sodium aluminum hydride (Na3AlH6) in Fm-3m | r2SCAN | elastic stiffness C11: 65.7 GPa | elastic stiffness C12: 15.8 GPa | elastic stiffness C44: 12.0 GPa
indium aluminum vanadium oxide (In2AlVO6) in R3 | r2SCAN+U | elastic stiffness C15: -5.7 GPa
intermetallic CoNi2 in P-3m1 | r2SCAN | elastic stiffness C11: 417 GPa | elastic stiffness C12: 152 GPa | elastic stiffness C13: 108 GPa | elastic stiffness C33: 414 GPa | elastic stiffness C44: 78.2 GPa | elastic stiffness C14: -40.3 GPa
Remeika phase La3Rh4Sn13 | r2SCAN | elastic stiffness C11: 166 GPa | elastic stiffness C12: 52.2 GPa | elastic stiffness C44: 47.3 GPa
NbNi5 in F-43m | r2SCAN | elastic stiffness C11: 365 GPa | elastic stiffness C12: 161 GPa | elastic stiffness C44: 120 GPa
yttrium scandium zirconium nitride (Y2ScZrN4) in P2/m | r2SCAN | elastic stiffness C46: 1.8 GPa
scandium vanadium boride (ScV3B8) in P6/mmm | r2SCAN | elastic stiffness C11: 666 GPa | elastic stiffness C12: 89.0 GPa | elastic stiffness C13: 107 GPa | elastic stiffness C33: 478 GPa | elastic stiffness C44: 243 GPa
Na2MgSiO4 in Pna21 | r2SCAN | elastic stiffness C11: 109 GPa | elastic stiffness C12: 43.3 GPa | elastic stiffness C13: 78.4 GPa | elastic stiffness C22: 109 GPa | elastic stiffness C23: 67.5 GPa | elastic stiffness C33: 138 GPa
BeGeN2 in Pna21 | r2SCAN | elastic stiffness C11: 443 GPa | elastic stiffness C12: 114 GPa | elastic stiffness C13: 76.5 GPa | elastic stiffness C22: 427 GPa | elastic stiffness C23: 71.6 GPa | elastic stiffness C33: 481 GPa
intermetallic Au5Zn2 in C2/c | r2SCAN | elastic stiffness C11: 163 GPa | elastic stiffness C12: 113 GPa | elastic stiffness C13: 118 GPa | elastic stiffness C22: 149 GPa | elastic stiffness C23: 110 GPa | elastic stiffness C33: 169 GPa
intermetallic Sc5CoRu4 in P4/mmm | r2SCAN | elastic stiffness C11: 254 GPa | elastic stiffness C12: 80.3 GPa | elastic stiffness C13: 82.5 GPa | elastic stiffness C33: 249 GPa | elastic stiffness C44: 44.5 GPa | elastic stiffness C66: 49.4 GPa
C28H18Cl6 in P-1 | r2SCAN+rVV10 | elastic stiffness C11: 18.2 GPa | elastic stiffness C12: 9.9 GPa | elastic stiffness C13: 10.3 GPa | elastic stiffness C22: 13.5 GPa | elastic stiffness C23: 7.8 GPa | elastic stiffness C33: 23.6 GPa
CaIn2Si2O8 in P21/c | r2SCAN | elastic stiffness C44: 37.1 GPa | elastic stiffness C55: 33.4 GPa | elastic stiffness C66: 46.7 GPa | elastic stiffness C15: -0.4 GPa | elastic stiffness C25: 8.8 GPa | elastic stiffness C35: 6.0 GPa
La2GeSi2 in Cmcm | r2SCAN | elastic stiffness C44: 44.1 GPa | elastic stiffness C55: 53.5 GPa | elastic stiffness C66: 33.4 GPa
intermetallic FePtCu in P21/m | r2SCAN | elastic stiffness C11: 299 GPa | elastic stiffness C12: 130 GPa | elastic stiffness C13: 171 GPa | elastic stiffness C22: 300 GPa | elastic stiffness C23: 104 GPa | elastic stiffness C33: 286 GPa
TiV5(PO4)6 in P1 | r2SCAN+U | elastic stiffness C24: -8.6 GPa | elastic stiffness C25: 1.8 GPa | elastic stiffness C26: -16.5 GPa | elastic stiffness C34: -8.2 GPa | elastic stiffness C35: -16.2 GPa | elastic stiffness C36: -3.5 GPa
Y5PtSb2 in Pnma | r2SCAN+rVV10 | elastic stiffness C11: 102 GPa | elastic stiffness C12: 54.3 GPa | elastic stiffness C13: 34.3 GPa | elastic stiffness C22: 123 GPa | elastic stiffness C23: 56.5 GPa | elastic stiffness C33: 116 GPa
C4H6CuO6 in P21/c | r2SCAN+rVV10 | elastic stiffness C44: 24.1 GPa | elastic stiffness C55: 26.8 GPa | elastic stiffness C66: 10.0 GPa | elastic stiffness C15: 18.1 GPa | elastic stiffness C25: -7.1 GPa | elastic stiffness C35: 18.2 GPa
calcium iron carbide (CaFeC) in P4/nmm | r2SCAN+rVV10 | elastic stiffness C11: 162 GPa | elastic stiffness C12: 46.0 GPa | elastic stiffness C13: 23.3 GPa | elastic stiffness C33: 94.6 GPa | elastic stiffness C44: 19.7 GPa | elastic stiffness C66: 91.1 GPa
lanthanum rhodium germanide (LaRhGe2) in Cmcm | r2SCAN | elastic stiffness C44: 49.0 GPa | elastic stiffness C55: 27.3 GPa | elastic stiffness C66: 49.1 GPa
praseodymium erbium sulfide (PrEr3S6) in P21/m | r2SCAN | elastic stiffness C46: -0.6 GPa
lithium strontium rhodium fluoride (LiSrRhF6) in P312 | r2SCAN | elastic stiffness C11: 87.2 GPa | elastic stiffness C12: 45.5 GPa | elastic stiffness C13: 51.8 GPa | elastic stiffness C33: 89.1 GPa | elastic stiffness C44: 38.1 GPa | elastic stiffness C15: 13.3 GPa
Pb(SCN)2 in C2/c | r2SCAN+rVV10 | elastic stiffness C11: 52.5 GPa | elastic stiffness C12: 34.3 GPa | elastic stiffness C13: 18.4 GPa | elastic stiffness C22: 60.8 GPa | elastic stiffness C23: 25.0 GPa | elastic stiffness C33: 54.2 GPa
LaPdGe2Si in I4mm | r2SCAN | elastic stiffness C11: 155 GPa | elastic stiffness C12: 76.1 GPa | elastic stiffness C13: 76.3 GPa | elastic stiffness C33: 154 GPa | elastic stiffness C44: 55.7 GPa | elastic stiffness C66: 43.6 GPa